Simulation summary

formula, symmetry, system, functional, remark, result, lab value
SSeSn, P6_3mc, under biaxial strain of +1.5% in the (0001) plane, LDA, -, calculated E_g (direct) 0.712 eV, -
Al7As5P2, R3m, -, PBE, -, compression modulus 71 GPa, -
CdHgTe3Zn, Imm2, -, PBEsol, -, heat of formation -0.3 eV atom⁻¹, -
Rb4S4Se, P-43m, shear strain of +1.5% between the [110] and [001] directions, HSE06@PBE, -, calculated E_g (direct) 1.871 eV, -
CaO2Sn, P4mm, -, rev-vdW-DF2, -, electron band mass 0.38 m_0, -
Pb8S6SeTe, R-3m, uniaxial strain ∥ [0001]: -1%, PBE, doubtful, hole conductivity effective mass (directional harmonic mean) 0.145 m_0, -
Cd2Te3Zn, Cm, Cm-ordered, revPBE+D3(BJ), doubtful: it includes the strain energy of another functional's geometry, energy difference ΔE with respect to the Imm2 ordered configuration 4.933 meV atom⁻¹, -
CoFe2Ni, R-3m, -, SevenNet-0 (machine-learned potential), -, G_Hill 50.46 GPa; E_Hill 137.2 GPa; elastic constant C11 269.0 GPa; elastic constant C12 127.5 GPa; elastic constant C13 85.78 GPa; elastic constant C33 329.4 GPa, -
Bi2Cd3, Pn-3m, -, SevenNet-0 (machine-learned potential), -, heat of formation 0.1 eV atom⁻¹, -
CsScBr2Cl, P4/mmm, +2.25% biaxial strain in the (110) plane, RPBE, -, "near-Fermi-level density of states (DOS, window half-width ≈ 0.2 eV) 0.828 states/eV per atom; E_strain 5.325 meV atom⁻¹; avg. in-plane stress (+ = tension) 0.898 GPa", -
S5Se3Zr4, -, 2D slab, LDA, -, hole conductivity effective mass (directional harmonic mean) 0.201 m_0, -
Al6GaInN8, Pm, uniaxial strain ∥ [010]: +2.4%, LDA, -, calculated bandgap energy 2.7 eV, -
Fe3Sn, P6_3/mmc, AFM stacking of FM (0001) layers, RPBE, -, "near-Fermi-level density of states (DOS, window half-width ≈ 0.2 eV) 0.865 states/eV per atom; largest atomic spin magnetic moment 2.184 μB", "Fe3Sn (D0_19, P63/mmc): ordered moment = 2.27 μB (for Fe, 77 K)"
Ga2AlAs2Sb, P3m1, -, LDA, -, atomic volume 24 A^3/atom, -
CHfMoN, P3m1, under biaxial strain of -2% in the (0001) plane, LAK, -, calculated bandgap energy 0.0 eV, -
BiCl12Cs4Ta, R-3m, under biaxial strain of -1% in the (0001) plane, PW91, -, calculated E_g (direct) 1.112 eV, -